First-principles data

| formula | symmetry | system | functional | remark | result |
|---|---|---|---|---|---|
| F1 I5 Pa1 Rb2 | I4mm | - | r2SCAN+rVV10 | - | conduction-band density-of-states effective mass 12 mₑ; 300 K effective density of conduction-band states N<sub>C</sub> 9.8e+20 per cm³; separation between the lowest conduction band and the next one of the same spin 0.00 eV; valence band DOS mass 20 mₑ; effective density of states in the valence band at 300 K 2.3e+21 per cm³; ΔE to next VB (same spin) 1.48 eV |
| H9 N1 O13 Y4 | P2<sub>1</sub> | - | r2SCAN | - | average Bader volume of N 5.7 Å³; average Bader volume of H 2.3 Å³; average Bader volume of Y 12.4 Å³; average Bader volume of O 15.2 Å³ |
| iridium niobium sulfide IrNb<sub>9</sub>S<sub>20</sub> | P-1 | - | r2SCAN+rVV10 | - | elastic constant C<sub>11</sub> 143 GPa; elastic constant C<sub>12</sub> 13.9 GPa; elastic constant C<sub>13</sub> 25.5 GPa; elastic constant C<sub>22</sub> 74.9 GPa; elastic constant C<sub>23</sub> 42.4 GPa; elastic constant C<sub>33</sub> 66.7 GPa |
| MgV<sub>4</sub>Ru<sub>5</sub> intermetallic | P4/mmm | 99Ru Mössbauer parameters | r2SCAN | - | mean IS (vs. metallic Ru) 0.02 mm/s |
| B2 PdZn | - | - | r2SCAN | - | imaginary dielectric function ε<sub>2</sub> (interband only) at 0.5 eV 29; imaginary dielectric function ε<sub>2</sub> (interband only) at 0.75 eV 26; imaginary dielectric function ε<sub>2</sub> (interband only) at 1 eV 16; imaginary dielectric function ε<sub>2</sub> (interband only) at 1.25 eV 9.5; imaginary dielectric function ε<sub>2</sub> (interband only) at 1.5 eV 6.7; imaginary dielectric function ε<sub>2</sub> (interband only) at 2 eV 7.2 |
| HfCuZnSn | Pmmm | - | r2SCAN | - | elastic constant C<sub>44</sub> 67.7 GPa; elastic constant C<sub>55</sub> 83.4 GPa; elastic constant C<sub>66</sub> 70.2 GPa |
| calcium gallium germanide Ca<sub>3</sub>Ga<sub>9</sub>Ge<sub>2</sub> | Immm | - | r2SCAN | - | imaginary dielectric function ε<sub>2</sub> (interband only) at 3 eV 21; imaginary dielectric function ε<sub>2</sub> (interband only) at 5 eV 5.3 |
| Mg<sub>14</sub>CoGa intermetallic | Amm2 | - | r2SCAN | - | average Bader volume of Mg 13.5 Å³; average Bader volume of Co 50.0 Å³; average Bader volume of Ga 43.9 Å³ |
| rubidium sodium platinum fluoride RbNa<sub>2</sub>PtF<sub>8</sub> | P2/m | - | r2SCAN | - | electron effective mass 15.00 mₑ |
| Sc<sub>3</sub>MgAu<sub>2</sub> intermetallic | Pmc2<sub>1</sub> | - | r2SCAN | - | imaginary dielectric function ε<sub>2</sub> (interband only) at 0.5 eV 66; imaginary dielectric function ε<sub>2</sub> (interband only) at 0.75 eV 45; imaginary dielectric function ε<sub>2</sub> (interband only) at 1 eV 34; imaginary dielectric function ε<sub>2</sub> (interband only) at 1.25 eV 25; imaginary dielectric function ε<sub>2</sub> (interband only) at 1.5 eV 21; imaginary dielectric function ε<sub>2</sub> (interband only) at 2 eV 14 |
| SrPtZn<sub>2</sub> intermetallic | Pnma | - | r2SCAN | - | average Bader volume of Sr 19.0 Å³; average Bader volume of Pt 27.2 Å³; average Bader volume of Zn 17.7 Å³ |
| CeBaLiBr6 | P-31c | - | HSE06 | - | calculated E<sub>gap</sub> 4.8 eV |
| Ba2 O21 Ta6 Te2 | C2/m | - | r2SCAN | - | V<sub>zz</sub> at the Ba nucleus 10.6 ×10²¹ V/m²; quadrupole asymmetry parameter for barium 0.12; magnitude of C<sub>Q</sub>(Ba) 60.4 MHz; highest ν<sub>NQR</sub>(Ba) 30.3 MHz; V<sub>zz</sub> at the Te nucleus -47.9 ×10²¹ V/m²; quadrupole asymmetry parameter for tellurium 0.05 |
| Cr1 F1 Ho1 O4 | C2/m | - | r2SCAN shifted to the HSE06 gap | - | refractive index at 589 nm for light polarized along b 1.95; refractive index for 589 nm light polarised parallel to the a-axis 2.06; refractive index along c* at a wavelength of 589 nm 2.09 |
| palladium gallium selenide Pd<sub>6</sub>GaSe<sub>2</sub> | I4mm | - | r2SCAN | metallic, and in good metals electrons carry most of the heat | bulk-to-shear modulus ratio 3.92; longitudinal sound velocity 4.08 km s⁻¹; S-wave velocity V<sub>S</sub> 1.78 km s⁻¹; average elastic wave velocity v<sub>m</sub> 2.01 km s⁻¹; Debye temperature θ<sub>D</sub> 233 K; amorphous limit of the lattice thermal conductivity 0.64 W/(m·K) |
| sodium cerium bromide NaCe<sub>3</sub>Br<sub>8</sub> | R-3m | - | HSE06 | - | calculated E<sub>gap</sub> 0.0 eV |
| V<sub>2</sub>Mn intermetallic | I4/mmm | - | r2SCAN | - | volume-normalised absorption cross-section of a small spherical particle in water over 400–700 nm 8.3 μm²/μm³; volume-normalised absorption cross-section of a small spherical particle in water over 700–1350 nm 3.8 μm²/μm³ |
| Ba<sub>2</sub>Mg<sub>6</sub>CuZn intermetallic | Fm-3m | - | r2SCAN | - | Ba local moment 0.20 μB; Cu local moment 0.03 μB; Zn local moment -0.03 μB |
| Sc<sub>3</sub>Mg<sub>13</sub> intermetallic | Amm2 | - | r2SCAN | - | scandium 3d occupation number per atom 2.2; scandium 3d band centre (filled states only, Fermi level at zero) -0.94 eV |
| CaMg<sub>7</sub>Al<sub>5</sub> intermetallic | Imm2 | - | r2SCAN | - | imaginary dielectric function ε<sub>2</sub> (interband only) at 3 eV 7.5; imaginary dielectric function ε<sub>2</sub> (interband only) at 5 eV 1.9 |
| calcium palladium antimonide Ca<sub>2</sub>Pd<sub>3</sub>Sb | R-3m | - | r2SCAN | - | V<sub>zz</sub> at the Ca nucleus -0.61 ×10²¹ V/m²; quadrupole asymmetry parameter for calcium 0.00; magnitude of C<sub>Q</sub>(Ca) 0.601 MHz; highest ν<sub>NQR</sub>(Ca) 0.129 MHz; V<sub>zz</sub> at the Pd nucleus -7.24 ×10²¹ V/m²; quadrupole asymmetry parameter for palladium 0.01 |
| cesium rubidium selenide CsRbSe | Pnma | - | r2SCAN+rVV10 | - | mean Bader charge on cesium atoms 0.74 e; mean Bader charge on rubidium atoms 0.75 e; mean Bader charge on selenium atoms -1.49 e |
| MgRuAs | P-62m | - | r2SCAN | - | ruthenium 4d occupation number per atom 7.6; ruthenium 4d band centre (filled states only, Fermi level at zero) -2.30 eV; arsenic 4s occupation number per atom 1.6; arsenic 4s band centre (filled states only, Fermi level at zero) -12.21 eV; arsenic 4p occupation number per atom 4.0; arsenic 4p band centre (filled states only, Fermi level at zero) -4.44 eV |
| Am1 O12 P4 Tl2 | I-4 | - | r2SCAN | - | μ<sub>0M</sub> 0.28 T |